compound & space group & system & method & average bond length from Co to its 6 closest atoms [Å] \\
\hline
ZrTiMn₂Co₂ & No. 44 & SL with (m, n) = (1, 1) & DFT (PBEsol) & 2.410 \\